DFT results

Formula, Symmetry, System, Theory, Remark, Result
Ba4Cu8Te5Se3, Pm, -, DFT-PBEsol, doubtful, average bond length from Se to its 4 closest atoms 2.502 Å
Al2PAs, P-6m2, "(11-20) surface, 7.3 Å film", PBEsol+D3(BJ), -, DOS within ~0.2 eV of EF 0.246 states/eV per atom
NbMo3Se6Te2, P3m1, "neutral V_Se (site 3 of 6), 36-atom supercell", rVV10, -, DOS within ~0.4 eV of EF 0.360 states/eV per atom
GaAlNSb, Cc, "As_N, 1 out of 8", DFT-HSE06, -, substitutional energy 0.3 eV